a-GaZnO (Ga:Zn = 1:2), Zn atom (bonded to 5 O; 3.76 Å from the defect) at an O vacancy with one H 2.6 Å away (charge -1; as H on metal; the missing O was bonded to 4 Zn; the metals nearest to the vacant site are Zn at 1.5 Å, Zn at 1.6 Å, Zn at 1.8 Å, Zn at 2.1 Å and Zn at 3.5 Å) by LAK on r2SCAN geometries (remark: such values missed their lab check; a learned potential made the glass; metals trap two of the electrons, and in HSE06 such forms are almost never as stable as charge +1) => quadrupole coupling C_Q of ⁶⁷Zn 18.0 MHz